Simulation summary

When orthorhombic Hf$_2$Ti$_3$Ni$_2$Os$_3$(001) (space group Pmma) is calculated with learned potential, on a structure that it relaxed and DFT didn't, the adsorption energy of H by a learned potential, on a structure that it relaxed and DFT didn't is -0.81 eV.